HSE06 on r²SCAN geometries run on InGaZnO4 (amorphous, quench rate = 3 K/ps), O atom (bonded to 1 In, 1 Ga and 1 Zn; to 1 In, 2 Ga and 1 Zn without the defect; 3.69 Å from the defect) at interstitial H (charge -1; as H on metal; nearest metals Zn at 1.6 Å, In at 1.8 Å, In at 3.4 Å, In at 3.4 Å and Zn at 3.4 Å) (remark: such values missed their lab check; a learned potential made the glass; usually not the lowest form at this charge; includes a lasting rearrangement of the glass) finished: nuclear quadrupole coupling constant C_Q of ¹⁷O = -3.16 MHz
HSE06 on r²SCAN geometries run on amorphous Ga-Zn oxide (Ga:Zn = 5:1), O atom (bonded to 2 Ga and 1 Zn; 3.17 Å from the defect) at interstitial H (charge +1; as a hydroxyl; nearest metals Ga at 2.3 Å, Ga at 2.4 Å, Zn at 2.4 Å, Ga at 2.7 Å and Ga at 2.8 Å) (remark: such values missed their lab check; a learned potential made the glass) finished: nuclear quadrupole coupling constant C_Q of ¹⁷O = 5.94 MHz
LAK on r²SCAN geometries run on amorphous In-Ga-Zn-O (In:Ga:Zn = 2:1:1), O atom (bonded to 4 In; 2.95 Å from the defect) at interstitial H (charge +1; as a hydroxyl; nearest metals In at 2.7 Å, In at 2.7 Å, In at 2.8 Å, In at 3.2 Å and Ga at 3.4 Å) (remark: such values missed their lab check; a learned potential made the glass) finished: nuclear quadrupole coupling constant C_Q of ¹⁷O = -1.63 MHz
HSE06 on r²SCAN geometries run on amorphous In-Ga-Zn oxide (In:Ga:Zn = 1:3:2), O atom (bonded to 1 Ga and 2 Zn; 1.62 Å from the defect) at interstitial H (charge +1; as a hydroxyl; nearest metals Ga at 2.5 Å, Zn at 2.6 Å, Zn at 2.6 Å, Zn at 2.7 Å and Zn at 2.7 Å) (remark: such values missed their lab check; a learned potential made the glass) finished: nuclear quadrupole coupling constant C_Q of ¹⁷O = 3.29 MHz